{"compound": "ABC-type thermal Ir ALD on Ir(111) (A = Ir(hfac)(CO)2, B = NH3, C = H2)", "system": "doses: 10 Pa for 2 s then 100 Pa for 10 s then 100 Pa for 10 s, with 5 s purges, hfac: hexafluoroacetylacetonate", "method": "a mean-field microkinetic model on r2SCAN+rVV10//rev-vdW-DF2 (worse than guessing on published processes)", "remark": "this model missed its lab check; the model has no sink for the precursor's carbon, so any that stays limits growth; no growth of Ir, with solid C favoured; that may be false, as this functional puts deposition too far uphill", "net Ir atom uptake per ALD cycle at 100 °C [atoms/nm²]": 0.00}